VMoO5 (vanadyl molybdate) (Cc, #9) by r2SCAN => magnetic moment 0.0 μB per atom
Li3Zr4As5 (P-3m1) by r2SCAN => magnetic moment 0.0 μB per atom
FeLa3Sb5 (P6_3/mcm, #193) by r2SCAN => magnetic moment 0.0 μB per atom
GaIrRuFe (F-43m, #216) by r2SCAN => magnetic moment 1.1 μB per atom